Simulation summary

InGaZnO<sub>4</sub> (P2/m), Hf<sub>In</sub>-V<sub>Zn</sub> pair, Ga and Zn ordered in rows, charge 0, spin 1/2, on the In site with 6 O at a mean 2.19 Å, about C1 symmetry, nucleus: In with 6 O at 2.11 to 2.24 Å, 4.75 Å from the atom with the most spin
functional: HSE06
remark: this charge is never the stable one; the isotropic part lacks core polarization
¹¹⁵In isotropic hyperfine constant: -8.58 MHz
anisotropic ¹¹⁵In hyperfine interaction constant b (A∥ = a + 2b): 0.46 MHz